Calculated properties

compound  symmetry  case  functional  formation enthalpy [eV]
monoclinic Al₅Ga₃P₅As₃  Cm  Va_P× (site 1 of 5), 32 atoms per supercell, pure elements as reference  PBEsol  3.31